Simulation summary

DFT (r2SCAN) gives CuNi$_{2}$La [#166] a width of the hyperbolic region of 0.00 eV and an average interband ε₂ between 800 and 2500 nm of 29.
DFT (r2SCAN) predicts that MgScHf2N4 [Imma] has a width of the hyperbolic region of 0.00 eV and an average interband ε₂ between 800 and 2500 nm of 0.61.
DFT (r2SCAN) predicts that Ni$_{4}$ErP$_{2}$ [#136] has a width of the hyperbolic region of 0.00 eV and an average interband ε₂ between 800 and 2500 nm of 41.
DFT (r2SCAN) predicts that Ba2Mg [P4/mmm] has a width of the hyperbolic region of 0.00 eV and an average interband ε₂ between 800 and 2500 nm of 25.
DFT (r2SCAN) gives Rh$_{3}$Mg$_{4}$ [#139] a width of the hyperbolic region of 0.00 eV and an average interband ε₂ between 800 and 2500 nm of 21.
DFT (r2SCAN) predicts that In$_{5}$Ni$_{2}$Sc$_{4}$ [#10] has a width of the hyperbolic region of 0.00 eV and an average interband ε₂ between 800 and 2500 nm of 36.
DFT (r2SCAN) gives Pd$_{2}$YCa$_{2}$ [#127] a width of the hyperbolic region of 0.00 eV and an average interband ε₂ between 800 and 2500 nm of 33.
DFT (r2SCAN) predicts that SnInPd$_{4}$Y$_{2}$ [#164] has a width of the hyperbolic region of 0.00 eV and an average interband ε₂ between 800 and 2500 nm of 24.
r2SCAN+rVV10 gives IrNi$_{2}$Te$_{6}$ [#12] a width of the hyperbolic region of 0.00 eV and an average interband ε₂ between 800 and 2500 nm of 42.
DFT (r2SCAN) gives Zn$_{2}$Pt$_{3}$Hf [#164] a width of the hyperbolic region of 0.00 eV and an average interband ε₂ between 800 and 2500 nm of 41.
DFT (r2SCAN) predicts that Mg6Cd2Ga [P-62m] has a width of the hyperbolic region of 0.00 eV and an average interband ε₂ between 800 and 2500 nm of 68.
DFT (r2SCAN) gives Zr$_{2}$ScMgN$_{4}$ [#74] a width of the hyperbolic region of 0.00 eV and an average interband ε₂ between 800 and 2500 nm of 0.81.
DFT (r2SCAN) predicts that ordered CaIn$_{0.8}$Al$_{0.2}$ [#123] has a width of the hyperbolic region of 0.00 eV and an average interband ε₂ between 800 and 2500 nm of 12.
DFT (r2SCAN) gives In$_{2}$AuLa$_{3}$ [#123] a width of the hyperbolic region of 0.00 eV and an average interband ε₂ between 800 and 2500 nm of 34.
DFT (r2SCAN) gives Ga$_{5}$In [#123] a width of the hyperbolic region of 0.00 eV and an average interband ε₂ between 800 and 2500 nm of 57.
r2SCAN+rVV10 gives LaCa$_{3}$Te$_{4}$ [#139] a width of the hyperbolic region of 0.00 eV and an average interband ε₂ between 800 and 2500 nm of 0.85.